DFT results

crystal & space group & case & functional & result \\
\hline
Ca$_2$AuCu & Fm-3m, No. 225 & - & r2SCAN & room-temperature resistivity 13 micro-ohm cm \\
Mg3Zn2STe4 & Cm & on the lattice of Cd3Zn2STe4 & HSE06 & calculated band gap 2.5 eV \\